MgLu2SiO6 (space group R-3) by MACE-MPA-0 (machine-learned potential) -> compression modulus 111 GPa
ordered Cd0.8Zn0.2Te (space group R3m, no. 160) by MACE-MPA-0+D3(BJ) (machine-learned potential) -> compression modulus 41 GPa
Ti4ZnInC2 (space group P-6m2, no. 187) by GGA-PBEsol -> compression modulus 135 GPa
Ba3Hf2ZrO9 (space group P-3m1, no. 164) by GGA-PBEsol -> compression modulus 167 GPa
Ti6Co4CuAg (space group I4/mmm) by GGA-PBEsol -> compression modulus 159 GPa
HfWS2Te2 (space group P-6m2, no. 187) by DFT-LDA -> compression modulus 50 GPa
YLiAu4 (space group R3m) by PET-MAD-S 1.6 (machine-learned potential) -> compression modulus 97 GPa
Sr3Ca3SiS8 (space group R-3m) by GGA-PBEsol -> compression modulus 54 GPa
In3Ga2AlP6 (space group P3m1, no. 156) by GGA-PBEsol -> compression modulus 74 GPa
CaLaNiCu (space group Amm2) by SevenNet-0 (machine-learned potential) -> compression modulus 50 GPa
Sc2AlN3 (space group P2/m, no. 10) by GGA-PBEsol -> compression modulus 221 GPa
K2NaAs (space group F-43m) by GGA-PBEsol -> compression modulus 19 GPa
TiPtCu4 (space group F-43m) by HSE06 hybrid DFT -> compression modulus 173 GPa
Ca2Co2AgAuGe4 (space group C222, no. 21) by PET-OMat-S (machine-learned potential) (remark: not the ground state) -> compression modulus 75 GPa
BeZnI2Br2 (space group C2) by rVV10 -> compression modulus 12 GPa
ordered BaSi0.75Ge0.25O3 (space group P1, no. 1) by rigid-ion Morse (force field) -> compression modulus 38 GPa
Cs4SSe (space group P4/mmm) by GGA-PBEsol -> compression modulus 15 GPa
CaSn2Te3 (space group P-3m1, no. 164) by GGA-PBEsol -> compression modulus 45 GPa
Pb2F2ClBr (space group P4mm, no. 99) by PET-MAD-S 1.6 (machine-learned potential) -> compression modulus 45 GPa
BaSrSn2Se6 (space group Amm2) by GGA-PBEsol -> compression modulus 55 GPa
YLuCo4Ge4 (space group Cmmm) by HSE06 hybrid DFT -> compression modulus 146 GPa
ordered AlP0.25As0.5Sb0.25 (space group I-4, no. 82) by GFN1-xTB (tight binding) -> compression modulus 70 GPa
Fr2Ga2P2O (space group C2/m) by GGA-PBEsol -> compression modulus 32 GPa
ordered ZnTe0.75Se0.25 (space group Amm2, no. 38) by PET-OMAD-S (machine-learned potential) (remark: doubtful: the cell is unstable against strain in DFT) -> compression modulus 47 GPa